Calculated properties

- La2PtAl3 in R-3m, Sn substituting for Al, 1 in 12: r2SCAN+SOC average DOS within approximately ±0.4 eV of the Fermi level 0.543 states/eV per atom